Computed values

## O atom on Si-terminated IrSi(011) with axes b < a < c and an OH precoverage of 2.5 nm⁻², 1.57 nm² cell
rev-vdW-DF2 results
shortest adsorbate-to-substrate O–Si bond distance: 1.63 Å
shortest adsorbate-to-substrate O–Ir bond distance: 2.18 Å

## oxygen atom adsorbed on Co/Si-terminated CoSi (100) at a CO precoverage of 3.4 per nm², 1.17 nm² cell
rev-vdW-DF2 results
shortest adsorbate-to-substrate O–Si bond distance: 1.64 Å
shortest adsorbate-to-substrate O–Co bond distance: 1.88 Å